Hf1 N2 Zn1(112̄0) slab [R3̄m], film thickness 5.0 Å | HSE06 | calculated band gap: 2.11 eV
Co3 Ga2 V1(110) slab [P4/mmm], film thickness 11.4 Å | PBEsol | calculated band gap: 0.00 eV
Bi2 Ca1 Rh1 [P4/nmm] | PBEsol | calculated band gap: 0.00 eV
Cd1 Cu2 Ge1 S1 Se3(010) slab [Cm], film thickness 8.0 Å | HSEsol | calculated band gap: 1.94 eV
F1 H3 K4(100) slab [I4/mmm], film thickness 11.0 Å | HSE06 | calculated band gap: 3.83 eV
Nb1 W1, slab model of the (111) surface, slab thickness of about 7 Å | HSE06 | calculated band gap: 0.00 eV
S1 Sn1 Te1(110) slab [Imma], film thickness 5.5 Å | HSE06 | calculated band gap: 0.65 eV
Mo4 Ta3(101) slab [I4/mmm], film thickness 9.5 Å | PBEsol | calculated band gap: 0.00 eV
Ti3MoAl2 [P-3m1] | LDA | calculated band gap: 0.00 eV
O2 Pb1, slab model of the (110) surface, thickness ~9 Å, Se replacing the outermost O atoms | HSE06 | calculated band gap: 1.39 eV
Ni1 O4 Te1 [Imma] | HISS (remark: not the ground state) | calculated band gap: 3.72 eV
Bi1 In2 Te1(001) slab [Cmcm], film thickness 6.1 Å | HSEsol+SOC | calculated band gap: 0.00 eV
Ba1 Ca1 Pb1 Sr1 Te4 [P2/m] | LDA | calculated band gap: 1.66 eV
Fe3 Mn1 Ni3 Pt1 [Cm] | HSE06 (remark: not the ground state) | calculated band gap: 0.00 eV
Ag2 Ge1 Sr2(010) slab [C2/c], film thickness 8.9 Å | HSEsol | calculated band gap: 0.00 eV
Co2 Ni1 Pt6(010) slab [Fmmm], film thickness 11.2 Å | BEEF-vdW | calculated band gap: 0.00 eV